Computed values

When RuAl (110) surface, bare before adsorption, with 12.0 × 10¹⁴ F atoms/cm² adsorbed (periodic surface cell, 1.00 nm² in area) is calculated with r²SCAN+rVV10 (remark: a rebuilt layer, which a real surface needn't reach; from a provisional projection; r2SCAN+rVV10's magnetism here may be an artefact), the mean ICOHP of the intact back bonds to Ru before the modification (lifted surface Al bonded to 3 F of the added atoms) is -2.08 eV and the mean ICOHP of the intact back bonds to Ru after the modification (lifted surface Al bonded to 3 F of the added atoms) is -1.87 eV. When Ru(0001) + 4.0 F/nm² (adsorbed on the bare surface) (periodic surface cell, 0.76 nm² in area) is calculated with r²SCAN+rVV10 (remark: from a provisional projection), the mean ICOHP of the intact back bonds to Ru before the modification (surface Ru bonded to 1 F of the added atoms) is -1.57 eV and the mean ICOHP of the intact back bonds to Ru after the modification (surface Ru bonded to 1 F of the added atoms) is -1.50 eV.